DFT results

With PBEsol, we obtain for ordered In0.5Ga0.5N (Cm, #8) (under +1.8% shear between [100] and [010]) a nearest-neighbor distance averaged over all atoms of 1.998 angstrom, a smallest first-neighbour distance of gallium of 1.923 angstrom and a longest Ga bond length in the first coordination shell of 2.015 angstrom.